Computed values

Q: What does r2SCAN give for an In atom (bonded to 5 O; 3.82 Å from the defect) at interstitial H (charge +1; as a hydroxyl; nearest metals In at 2.5 Å, In at 2.7 Å, In at 2.7 Å, Ga at 2.7 Å and Ga at 2.8 Å) in amorphous-phase InGaZnO4 (remark: such values missed their lab check, which had only other elements; a learned potential made the glass)?
A: The quadrupole coupling C_Q of ¹¹⁵In is 247 MHz and the field-gradient asymmetry η is 0.50.

Q: What does r2SCAN+SOC + Boltzmann transport with a constant mean free path give for BiLa2N (space group P4/nmm, no. 129) (r2SCAN-optimized geometry) (remark: the same calculation in r2SCAN missed its lab check; without dispersion, so weakly bound layers or chains may lie too far apart; its Fermi surface is small, so slight doping could change this greatly; it has a gap, or nearly one, in some functional, so may be no metal)?
A: The apparent carrier density from the size of the mean Hall coefficient at 295 K is 0.278 ×10²² cm⁻³ and the Hall mobility at 295 K per nm of mean free path is 0.946 cm²/(V s).

Task: estimate the r2SCAN-D4/SMD//B3LYP-D4 result for the aqueous-phase reaction Ge(SiH3)2(OH)-GeH3 + F⁻ (Ge–Ge cleavage, SiGe cluster model) (3 additional explicit water molecules, 1 M etchant, direct pathway without adduct formation) (remark: this method missed its lab check; the change with temperature is unreliable; ωB97M-V's barriers for Ge and SiGe are far above those from measured etch rates).
Answer: log10 of the Eyring rate per bond in s⁻¹ (80 °C, 1 mol/L of etchant) -6.5

Task: estimate the PBE0-D3(BJ) result for the gas-phase reaction Ti(NMe2)3(SH) → Ti(NMe2)3 + SH.
Answer: Ti-S distance to the leaving ligand in the reactant 2.363 Å, total Wiberg-Mayer bond order to the leaving ligand 0.81, relaxed force constant of the bond that breaks 156 N/m, Bader charge on the leaving ligand in the reactant -0.63 e and electronic dissociation energy to unrelaxed fragments 390 kJ/mol